| formula | symmetry | system | functional | lattice constant a [Å] | D$_{calc}$ [g/cm3] | mean NN distance [Å] | min. H–1NN distance [Å] | longest H bond length in the first coordination shell [Å] | lattice strain Δd/d$_{0}$ of the (111) planes [%] |
|---|---|---|---|---|---|---|---|---|---|
| KNbH$_{3}$ | #221 | biaxial ε$_{∥}$ = -1%, (111) plane | DFT (PBE) | 3.964 | 3.599 | 2.144 | 1.982 | 1.982 | 0.534 |